First-principles data

At the r2SCANh level, scheelite-type BaWO4 [I41/a] shows an electronic permittivity of 3.17, a lowest optical vibration at Γ of 63 cm⁻¹ and a highest vibration at Γ, with the longitudinal shift of 955 cm⁻¹.
According to r2SCAN meta-GGA, MoO₃ [No. 26] has an electronic permittivity of 5.28, a lowest optical vibration at Γ of -27 cm⁻¹ and a highest vibration at Γ, with the longitudinal shift of 1025 cm⁻¹. Experiment gives MoO3 (Pnma) an electronic permittivity of 5.7.
According to r2SCANh, ordered ZnI₁.₅Cl₁.₅ [No. 5] has an electronic permittivity of 3.63, a lowest optical vibration at Γ of 37 cm⁻¹ and a highest vibration at Γ, with the longitudinal shift of 310 cm⁻¹.
According to HSE06 hybrid DFT, GeB₂As₄O₁₁ [No. 5] has an electronic permittivity of 2.04, a lowest optical vibration at Γ of 5 cm⁻¹ and a highest vibration at Γ, with the longitudinal shift of 1443 cm⁻¹.
According to r2SCAN0, Cs₂Ge₄O₉ [No. 19] has an electronic permittivity of 2.71, a lowest optical vibration at Γ of -44 cm⁻¹ and a highest vibration at Γ, with the longitudinal shift of 983 cm⁻¹.
At the HSE06 hybrid DFT level, HgGe₂Si₂O₇ [No. 2] shows an electronic permittivity of 2.88, a lowest optical vibration at Γ of 48 cm⁻¹ and a highest vibration at Γ, with the longitudinal shift of 1210 cm⁻¹.
According to HSEsol, LaSc₃C₃ [No. 161] has an electronic permittivity of 15.15, a lowest optical vibration at Γ of 84 cm⁻¹ and a highest vibration at Γ, with the longitudinal shift of 636 cm⁻¹.
According to r2SCANh, CdInGaGeN₄ [No. 7] has an electronic permittivity of 5.90, a lowest optical vibration at Γ of 97 cm⁻¹ and a highest vibration at Γ, with the longitudinal shift of 778 cm⁻¹.